Calculated properties

Calculations on the reaction Hf(OtBu)4 → Hf(OtBu)3* + OtBu* (Hf(OtBu)4 = tetrakis(tert-butoxo)hafnium) on bare TiN(100) (1.78 nm² cell, gas at 10 Pa) with transition-state theory on optB88-vdW//r²SCAN+rVV10 (remark: r2SCAN+rVV10 missed its lab check on sticking probabilities; crowded by its periodic images) yield an activation energy of the reaction from the adsorbed state, from the local Arrhenius slope at 250 °C of 1.73 eV, a log10 of the surface reaction rate constant relative to the adsorbed state, k in s⁻¹, T = 250 °C of -2.1, a log10 of the backward rate constant (s⁻¹) at 250 °C of 4.5 and a log10 of the forward rate per site in s⁻¹ at 250 °C, ignoring the reverse reaction of -2.1.